{"formula": "Mn24Co5", "sg": "C2", "xc": "r2SCAN meta-GGA", "heat of formation [eV per atom]": 0.08}
{"formula": "Re2SeS3", "sg": "P-1", "xc": "r2SCAN meta-GGA", "heat of formation [eV per atom]": -0.62}
{"formula": "In2VSe4", "sg": "P-3m1", "xc": "r2SCAN+rVV10", "maximum magnetic moment on an individual atom [μ_B]": 2.49, "magnetisation μ0M [T]": 0.00, "energy by which FM order is favored over the best competing order [meV per magnetic atom]": -1}
{"formula": "IrCu3", "sg": "R-3m", "case": "(01-15) surface", "xc": "r2SCAN meta-GGA", "surface energy per unit area [J m-2]": 1.83}
{"formula": "Pt5SnP", "sg": "P4/mmm", "xc": "r2SCAN meta-GGA", "heat of formation [eV per atom]": -0.41}
{"formula": "Rb3CoBr5", "sg": "Pnma", "xc": "r2SCAN+U+rVV10", "maximum magnetic moment on an individual atom [μ_B]": 2.58, "magnetisation μ0M [T]": 0.00, "energy by which FM order is favored over the best competing order [meV per magnetic atom]": -1}
{"formula": "barium zinc fluoride (BaZnF4)", "sg": "Cmc2_1", "xc": "HSE06 hybrid DFT", "computed lowest direct bandgap [eV]": 7.14, "computed Eg^SOC [eV]": 7.14}
{"formula": "MgTi2O4", "sg": "Fd-3m", "case": "no spin", "xc": "r2SCAN meta-GGA", "V/N [Å³ per atom]": 10.8}
{"formula": "(110) NaNb6Se8 surface", "sg": "I-42m", "xc": "r2SCAN meta-GGA", "remark": "perhaps lowered by a distortion", "surface energy per unit area [J m-2]": 0.38}
{"formula": "(310) ThRhSb surface", "sg": "F-43m", "xc": "r2SCAN meta-GGA", "surface energy per unit area [J m-2]": 1.23}
{"formula": "BaSrAuN", "sg": "Cmcm", "case": "(001) surface", "xc": "r2SCAN meta-GGA", "surface energy per unit area [J m-2]": 0.46}
{"formula": "rock-salt sodium chloride", "sg": "Fm-3m", "xc": "diffusion Monte Carlo on cohesion (with LDA's fixed nodes, against r2SCAN)", "diffusion Monte Carlo correction to the cohesive energy [eV per atom]": 0.05}
{"formula": "DyFe4Si2", "sg": "Pnnm", "case": "NSP calculation", "xc": "r2SCAN meta-GGA", "V/N [Å³ per atom]": 12.9}
{"formula": "MgMn6Sn6", "sg": "P6/mmm", "xc": "r2SCAN meta-GGA", "total magnetic moment per atom [μB per atom]": 0.00}
{"formula": "D019 Co3Pt", "sg": "P63/mmc", "case": "(10-10) surface", "xc": "r2SCAN meta-GGA", "electron work function [eV]": 4.96}
{"formula": "α-quartz SiO2", "sg": "P3221", "xc": "derived from diffusion Monte Carlo on cohesion (with LDA's fixed nodes) and from the RPA on formation and cohesion (on r2SCAN's orbitals)", "RPA underbinding in the cohesive energy [eV per atom]": 0.38}